With r2SCAN+rVV10//rev-vdW-DF2, we obtain for the dissociation of adsorbed C2H2 into adsorbed CHC and H on Mo/Si-terminated tetragonal MoSi2(110) (remark: the same calculation in rev-vdW-DF2 missed its lab check) an activation barrier from the adsorbed reactant of 1.93 eV and an energy of the transition state relative to the gas-phase reactant of -1.41 eV.

With rev-vdW-DF2, we obtain for the loss of one I atom from adsorbed Hf(NH3)I3 to the Hf/N-terminated HfN(100) surface, leaving Hf(NH3)I2* and I* (remark: this method missed its lab check) an activation barrier from the adsorbed reactant of 0.21 eV.

Calculations on C2H6(ads) → C2H5(ads) + H(ads) on Al/Cu-terminated η2-CuAl(001) in the b < c < a axis setting with r2SCAN+rVV10//rev-vdW-DF2 (remark: the same calculation in rev-vdW-DF2 missed its lab check) yield an activation barrier from the adsorbed reactant of 1.39 eV and an energy of the transition state relative to the gas-phase reactant of 1.15 eV.

With rev-vdW-DF2, we obtain for Mo(NH3)Br3*-to-Mo(HBr)(NH2)Br2* conversion on Mo/N-terminated beta-Mo2N(001) (remark: this method missed its lab check; the barrier may be too low, as DFT didn't follow the whole path; the barrier may be far too high, as the path may not begin at the reactant's lowest pose) an activation barrier from the adsorbed reactant of 1.91 eV.

Calculations on adsorbed CH3CCHCCH3 → adsorbed CH3CCHCCH2 + adsorbed H on θ-CuAl2(101) with Al/Cu termination with r2SCAN+rVV10//rev-vdW-DF2 (remark: the same calculation in rev-vdW-DF2 missed its lab check; the surface itself rearranges) yield an activation barrier from the adsorbed reactant of 0.85 eV.

Calculations on the reaction NiCp(NO)* → Ni(cyclo[CCHCHCHCH])(NO)* + H* on Al/Ni-terminated NiAl(110) precovered with 3.0 (Cp) per nm² (1.64 nm² cell) with r2SCAN+rVV10//rev-vdW-DF2 (remark: the same calculation in rev-vdW-DF2 missed its lab check on clean surfaces' barriers) yield an activation barrier from the adsorbed reactant of 1.90 eV.

Calculations on the elementary step CH3OH* → CH2OH* + H* on CO-covered Ir(111) with 7.8 preadsorbed CO per nm² (1.03 nm² surface supercell) with RPBE//rev-vdW-DF2 (remark: the layer rearranges into a higher form than its reference, and a lower one may exist; the reactant is unbound in this method, so this means little) yield an activation barrier from the adsorbed reactant of 1.22 eV.

Calculations on the elementary step CH3N(CH3)CH2CH2NCH2* → CH3N(CH3)CH2CH2N* + CH2* on CoSi2(110) with mixed Co/Si termination with r2SCAN+rVV10//rev-vdW-DF2 (remark: the same calculation in rev-vdW-DF2 missed its lab check) yield an activation barrier from the adsorbed reactant of 0.76 eV and an energy of the transition state relative to the gas-phase reactant of -2.21 eV.

With optB88-vdW//rev-vdW-DF2, we obtain for the reaction Ru(CH3C(O)CHC(CH2)O)(acac)2* → Ru(acac)2* + CH3C(O)CHC(CH2)O* on Al/Ru-terminated RuAl(110) (acac: acetylacetonate) (remark: the same calculation in rev-vdW-DF2 missed its lab check; a much lower path may exist; the saddle is mainly another motion than the bond's breaking) an activation barrier from the adsorbed reactant of 1.28 eV.

With rev-vdW-DF2, we obtain for the reaction Pt(CH3)3(Cp)* → Pt(CH3)2(Cp)* + CH3* on Si-terminated PtSi(011) (axes b < a < c) precovered with 2.5 H per nm² (1.58 nm² cell) (remark: this method missed its lab check on clean surfaces' barriers; only an estimate, as no saddle converged) an activation barrier from the adsorbed reactant of 0.52 eV.

Calculations on the elementary step HCHO* → HCO* + H* on N(CH3)2-covered Mo(110) with 4.5 preadsorbed N(CH3)2 per nm² (1.12 nm² surface supercell) with r2SCAN+rVV10//rev-vdW-DF2 (remark: the same calculation in rev-vdW-DF2 missed its lab check on clean surfaces' barriers; the layer rearranges into a higher form than its reference, and a lower one may exist) yield an activation barrier from the adsorbed reactant of 0.53 eV, a reverse activation barrier from the separately adsorbed products of 1.22 eV and an energy of the transition state less that on the clean surface, both relative to the gas of 0.64 eV.

With optB88-vdW//rev-vdW-DF2, we obtain for the reaction Ru(CH3C(CH2)CC(CH2)CH3)(dmpd)* → Ru(dmpd)* + CH3C(CH2)CC(CH2)CH3* on Ru(10-11) (dmpd: 2,4-dimethylpentadienyl) (remark: the same calculation in rev-vdW-DF2 missed its lab check; close to its periodic image, so may depend on the cell's size) an activation barrier from the adsorbed reactant of 0.56 eV.

Calculations on the surface reaction Si3H8* → SiH3SiH2* + SiH3* on NiSi(111) (Ni/Si termination) precovered with 0.6 iPr-dad/nm² (1.54 nm² cell, iPr-dad: 1,4-diisopropyl-1,4-diazabutadiene) with rev-vdW-DF2 (remark: this method missed its lab check on clean surfaces' barriers; an adsorbed state may be short-lived; a lower path, on which other bonds change too, may exist) yield an activation barrier from the adsorbed reactant of 0.49 eV.

With RPBE//rev-vdW-DF2, we obtain for Ti(CH3)Cl3* → Ti(CH2)Cl3* + H* on Si-terminated C54-TiSi2(111) with preadsorbed CH3 at 8.8 nm⁻² (1.36 nm² surface supercell) (remark: the surface itself rearranges; an adsorbed state may be short-lived; it may split as it lands; the layer rearranges into a higher form than its reference, and a lower one may exist; may include a further rebuilding of the surface; the reactant is unbound in this method, so this means little) an activation barrier from the adsorbed reactant of 3.83 eV.

With r2SCAN+rVV10//rev-vdW-DF2, we obtain for SiCl3OH_ads → SiCl2OH_ads + Cl_ads on silicon-terminated Mo5Si3(110) (remark: the same calculation in rev-vdW-DF2 missed its lab check) an activation barrier from the adsorbed reactant of 0.68 eV and an energy of the transition state relative to the gas-phase reactant of 0.18 eV.

Calculations on the reaction Ni(Me-amd)* → Ni* + Me-amd* on Al-terminated Ni2Al3(10-11) (Me-amd: N,N'-dimethylacetamidinate) with r2SCAN+rVV10//rev-vdW-DF2 (remark: the same calculation in rev-vdW-DF2 missed its lab check) yield an activation barrier from the adsorbed reactant of 0.73 eV.

With optB88-vdW//rev-vdW-DF2, we obtain for the elementary step HCHO* → HCO* + H* on PF3-covered Rh(111) with 3.0 preadsorbed PF3 per nm² (1.01 nm² surface supercell) (remark: the same calculation in rev-vdW-DF2 missed its lab check on clean surfaces' barriers) an activation barrier from the adsorbed reactant of 0.24 eV, a reverse activation barrier from the separately adsorbed products of 0.64 eV and an energy of the transition state less that on the clean surface, both relative to the gas of -0.03 eV.

Calculations on the surface reaction Si(CH3)(OC(CH3)(CHC(CH3)(O)))(ads) → SiOC(CH3)(CHC(CH3)(O))(ads) + CH3(ads) on Pt(111) with rev-vdW-DF2 (remark: this method missed its lab check; the barrier may be too low, as DFT didn't follow the whole path) yield an activation barrier from the adsorbed reactant of 1.34 eV.

With RPBE//rev-vdW-DF2, we obtain for SiH2I2(ads) → SiHI2(ads) + H(ads) on Si-terminated IrSi(011), axes b < a < c, at an F precoverage of 5.1 nm⁻² (1.57 nm² surface supercell) (remark: it may split as it lands; the saddle is mainly another motion than the bond's breaking; the reactant is unbound in this method, so this means little) an activation barrier from the adsorbed reactant of 0.02 eV.

Calculations on the reaction Zr(MeCp)2(CH3)* → Zr(MeCp)2* + CH3* on Si-terminated ZrSi2(021) (axes c < a < b) with r2SCAN+rVV10//rev-vdW-DF2 (remark: the same calculation in rev-vdW-DF2 missed its lab check; the barrier may be too low, as DFT didn't follow the whole path) yield an activation barrier from the adsorbed reactant of 0.57 eV.

Calculations on the reaction Si3H8* → SiH3SiH2SiH2* + H* on Si-terminated Mo3Si(110) precovered with 8.9 Cl per nm² (1.35 nm² cell) with RPBE//rev-vdW-DF2 (remark: the barrier may be too high, as the path starts above the reactants' lowest state; the saddle has no imaginary mode on a rigid slab; the layer rearranges into a higher form than its reference, and a lower one may exist; the barrier may be too low, as DFT didn't follow the whole path; the reactant is unbound in this method, so this means little) yield an activation barrier from the adsorbed reactant of 2.59 eV.

With RPBE//rev-vdW-DF2, we obtain for the reaction RuH(PF3)2* → RuH(PF3)* + PF3* on the Ru/Si termination of CsCl-type RuSi(110) precovered by Si at 12.3 per nm² (0.97 nm² surface supercell) (remark: the surface itself rearranges) an activation barrier from the adsorbed reactant of 1.06 eV, a reverse activation barrier from the separately adsorbed products of 0.59 eV and an energy of the transition state less that on the clean surface, both relative to the gas of -0.51 eV.

With rev-vdW-DF2, we obtain for surface reaction CCHCHCC* → CHCHC* + C2* over Al-terminated D0_23-ZrAl3(110) (remark: this method missed its lab check) an activation barrier from the adsorbed reactant of 1.45 eV.

Calculations on the surface reaction BH2N(C(CH3)(NCH3))(CH3)(ads) → Me-amd(ads) + BH2(ads) on Cu(111) (Me-amd: N,N'-dimethylacetamidinate) with optB88-vdW//rev-vdW-DF2 (remark: the same calculation in rev-vdW-DF2 missed its lab check; a lower, chelated state may have been missed) yield an activation barrier from the adsorbed reactant of 1.11 eV.

With r2SCAN+rVV10//rev-vdW-DF2, we obtain for CoH(PF3)4* → CoH(PF3)3* + PF3* on PF3-precovered (2.6 nm⁻²) Co/Si-terminated CoSi(100) (1.56 nm² surface supercell) (remark: the same calculation in rev-vdW-DF2 missed its lab check on clean surfaces' barriers; the energy of spin polarization is rev-vdW-DF2's; an earlier saddle may be higher; the slab's lower magnetic state isn't used) an activation barrier from the adsorbed reactant of 0.05 eV.

With r2SCAN+rVV10//rev-vdW-DF2, we obtain for the elementary step SiH2Cl2* → SiHCl2* + H* on the Si termination of tetragonal WSi2(112) at 14.5 nm⁻² O precoverage (1.24 nm² surface supercell) (remark: the same calculation in rev-vdW-DF2 missed its lab check on clean surfaces' barriers; the surface itself rearranges; it may split as it lands; the layer has a lower arrangement that the search missed; the barrier may be too high, as the path starts above the reactants' lowest state; the layer rearranges into a higher form than its reference, and a lower one may exist; may include a further rebuilding of the surface) an activation barrier from the adsorbed reactant of 2.82 eV.

With optB88-vdW//rev-vdW-DF2, we obtain for the reaction CoO(EtCp)* → Co(EtCp)* + O* on Co(0001) (remark: the same calculation in rev-vdW-DF2 missed its lab check) an activation barrier from the adsorbed reactant of 0.46 eV.

Calculations on the reaction Sc(Me-amd)3* → Sc(Me-amd)2* + Me-amd* on Al/Sc-terminated Al3Sc(111) precovered with 6.9 H per nm² (2.03 nm² cell, Me-amd: N,N'-dimethylacetamidinate) with optB88-vdW//rev-vdW-DF2 (remark: the same calculation in rev-vdW-DF2 missed its lab check on clean surfaces' barriers; the layer rearranges into a higher form than its reference, and a lower one may exist; the search may have missed a lower arrangement of the layer) yield an activation barrier from the adsorbed reactant of 0.30 eV and an energy of the transition state relative to the gas-phase reactant of -1.90 eV.